transition-state theory on HSE06-D3(BJ)//r2SCAN+rVV10 predicts that the reaction O-H* + Si(NCO)4 → O-Si(NCO)3* + HNCO on amorphous SiO2 with 4.1 OH per nm² (1.45 nm² cell, gas at 10 Pa) (remark: r2SCAN+rVV10 missed its lab check on sticking probabilities; one patch of a glass that a learned potential made; the adsorbed and transition states count from slightly different forms of the surface; the slab has a lower form) has a Arrhenius activation energy of the reaction from the adsorbed state (250 °C) of 1.28 eV and a log10 of the rate constant of the reaction from the adsorbed state in s⁻¹ (250 °C) of -0.3. transition-state theory on optB88-vdW//r2SCAN+rVV10 gives the reaction N-H* + HfCp(NMe2)3 → N-Hf(C5H5)(NMe2)2* + HNMe2 (HfCp(NMe2)3 = (cyclopentadienyl)tris(dimethylamido)hafnium) at a full inhibitor layer of butanoic acid (bound by nPrCOOH + NH2* → C4H7O2* + NH3; 4.3 per nm²) on a-Si3N4 slab terminated by NH2 (4.3 nm⁻²) and NH (4.3 nm⁻²) (1.16 nm² surface unit cell, gas-phase pressure of 10 Pa) (remark: not checked against measurements; from a constrained structure, not a true saddle; its edge-sharing tetrahedra may be unusually reactive; one patch of a glass that a learned potential made; the slab has a lower form; with estimated vibrations) a Arrhenius activation energy of the reaction from the adsorbed state (250 °C) of 5.82 eV, a log10 of the rate constant of the reaction from the adsorbed state in s⁻¹ (250 °C) of -45.0 and a log10 of the reaction probability per collision (250 °C) of -54.0.